Ba3ZrTi2O9 (space group P-3m1) / DFT-r2SCAN (remark: doubtful: it includes the strain energy of another functional's geometry) / heat of formation: -3.5 eV atom⁻¹
FeMg6Ge2 (space group P-62m) / BEEF-vdW / calculated bandgap: 0.0 eV